r2SCAN+SOC gives a neutral Sb-on-As antisite (site 1 of 3) in In6P2As3Sb (P1) (24-atom cell, from the pure elements) (remark: doubtful: it includes the strain energy of another functional's geometry) a ΔEf of 0.5 eV.